Computed values

Formula & Space group & Functional & Remark & E$_{form}$ [eV per atom] & experiment \\
\hline
lithium silver indium sulfide LiAgIn$_{2}$S$_{4}$ & I-4 & PET-OMat-S (machine-learned potential) & - & -0.70 & - \\
barium gold scandium oxide Ba$_{2}$Au$_{3}$Sc$_{3}$O$_{8}$ & R32 & DFT-PBE & - & -1.83 & - \\
NaTlMnO2 & P21/c & PBE+U & - & -1.42 & - \\
sodium carbide NaC$_{12}$ & P6/mmm & vdW-DF-cx & - & 0.10 & - \\
PbTaCSn & P3m1 & PET-OMat-S (machine-learned potential) & doubtful: it includes the strain energy of another functional's geometry & 0.56 & - \\
tantalum niobium molybdenum carbide Ta$_{2}$NbMoC$_{2}$ & P3m1 & DFT (LDA) & doubtful: it includes the strain energy of another functional's geometry & -0.50 & - \\
lanthanum iron cobalt silicide La$_{4}$FeCo$_{3}$Si$_{4}$ & I-42m & PW91 & doubtful: it includes the strain energy of another functional's geometry & -0.61 & - \\
NaLiZr4O8 & F-43m & DFT-PBE & - & -2.92 & - \\
B2 RuNb & Pm-3m & DFT (LDA) & - & -0.15 & - \\
CaZrBi$_{2}$ intermetallic & R-3m & DFT (LDA) & - & -0.65 & - \\
ilmenite-type MgGeO$_{3}$ & R-3 & DFT-PBEsol & - & -2.27 & MgGeO3 (phase not stated): formation enthalpy = -1208.3 kJ/mol (298 K) \\
Ta2O5 & Pbam & DFT (LDA) & doubtful: it includes the strain energy of another functional's geometry & -3.08 & Ta2O5 (phase not stated): formation enthalpy = -488.8 kcal/mol (298 K, combustion calorimetry) \\